With PBE0-D3(BJ)/SMD//B3LYP-D4, we obtain for the reaction in water in which HO2⁻ retains its O–O bond while cleaving the Al–O bond of an Al(OH)2(H2O)-OAl(OH)2(H2O) cluster used to model Al2O3 (3 additional explicit water molecules, 1 M etchant, pathway in which the metal first binds the incoming group) (remark: this method missed its lab check; in ωB97M-V/SMD it lies below a neighboring minimum, so is no barrier from that side; includes the metal's uptake of water; the metal may hold too few waters; forms with a further bridge, which can be much lower, were left out) a free energy of the Al–O bond-forming transition state TS1 relative to the isolated reactants at 25 °C of -20.4 kJ/mol and a G(TS2, 2 H transfers) − G(separated reactants) at 25 °C of -30.7 kJ/mol.